DFT results

AuCuSn2 (P-3m1, no. 164), neutral Au vacancy (V_Au) (next to 2 Au and 6 Sn), 36-atom cell, chemical potentials of the pure elements; r2SCAN; defect formation energy 0.51 eV
Sr4AgAu3Bi4 (P-43m); SevenNet-l3i5 (machine-learned potential); energy of formation -0.68 eV/atom
Nb3V5 (Cmmm, no. 65), (010) slab, 11.1 Å thick; r2SCAN; mean distance to the nearest neighbour 2.586 Å; distance between the film's outermost nuclei 9.055 Å; shortest distance between two atoms 2.486 Å
SrPtCuAl5 (Imm2, no. 44), (010) slab, 18.2 Å thick; r2SCAN; density of states within about 0.2 eV of the Fermi level 0.285 states/eV per atom
W2Nb2V3CrC6 (Pm, no. 6); HSE06; energy of formation -0.30 eV/atom
YCoSi (P4/nmm, no. 129), neutral antisite Si on the Co sublattice (Si_Co), supercell of 24 atoms; PBEsol; density of states within about 0.4 eV of the Fermi level 0.825 states/eV per atom; spin polarisation near the Fermi level 5.12 %; largest spin moment on one atom 0.133 μB
ordered Zr0.5Ti0.5Te2 (P2/m, no. 10), substitutional Na on the Ti site (Na_Ti), sublattice concentration 1/4; LDA; density of states within about 0.4 eV of the Fermi level 0.439 states/eV per atom
matlockite-type BaFCl (P4/nmm, no. 129), (100) slab, 4.4 Å thick; PBEsol; surface energy 0.36 J/m2
BaCaFeN2 (C2/m, no. 12); PBEsol (remark: not the ground state); longitudinal speed of sound in a polycrystal 4.436 km/s; transverse speed of sound in a polycrystal 2.317 km/s; elastic Debye temperature 291.6 K
RbNaSe (P4/nmm); PBEsol+D3(BJ) (remark: doubtful: it includes the strain energy of another functional's geometry); energy of formation -1.13 eV/atom
ordered MgSe0.5Te0.5 (R-3m, no. 166); TASK; calculated smallest direct gap 3.321 eV
L1₂-ordered Pt3Ag, substitutional Ir on the Ag site (Ir_Ag), sublattice concentration 1/8; HSE06; density of states within about 0.4 eV of the Fermi level 0.702 states/eV per atom
Ta3Nb5Pb (Imm2, no. 44); r2SCAN (remark: doubtful: the cells may differ in a second way, such as a distortion that only some of them made, so their differences needn't come from the stated change); density of states within about 0.4 eV of the Fermi level 0.869 states/eV per atom; energy of mixing from Nb8Pb and Ta8Pb in the I4/mmm structure -2.428 meV/atom
ordered InSb0.25P0.75 (P-43m, no. 215); r2SCAN; energy of formation -0.29 eV/atom
HfNi2Si2 (I4/mmm, no. 139), substitutional Ca on the Hf site (Ca_Hf), sublattice concentration 1/5; OFR2; density of states within about 0.4 eV of the Fermi level 0.569 states/eV per atom
ordered Mg0.5Cd0.25Hg0.25Se (Cm, no. 8), (010) slab, 8.6 Å thick; HSE06; calculated band gap 2.57 eV
Y4N2S2Se (C2/m, no. 12), (010) slab, 5.7 Å thick; HSE06; calculated band gap 1.78 eV
Ta2V2Cr3W5Mo4 (I-42m, no. 121); MACE-MPA-0 (machine-learned potential); energy of formation 0.00 eV/atom
Hf2PtAu (P21/m); r2SCAN; calculated band gap 0.00 eV
ordered Rb2S0.5Se0.5 (R-3m, no. 166), (11-20) slab, 8.3 Å thick; PBEsol; surface energy 0.25 J/m2
AlZn7S5Te3 (P1), middle pair; r2SCAN (remark: doubtful: the reference from which the result counts may be unsound); interaction energy of the pair (negative for attraction) -0.037 eV
Pd5In6 (C2/m, no. 12); SG4; density of states within about 0.4 eV of the Fermi level 0.355 states/eV per atom
La2RuPt3As4 (P-4m2, no. 115), neutral As vacancy (V_As) (site 3 of 3), 30-atom cell, chemical potentials of the pure elements; HSE06 (remark: doubtful: it includes the strain energy of another functional's geometry); defect formation energy 3.43 eV
ScFe2Al4 (I4/mmm, no. 139), substitutional Tl on the Al site (Tl_Al), sublattice concentration 1/16; HSE06; substitution energy 1.37 eV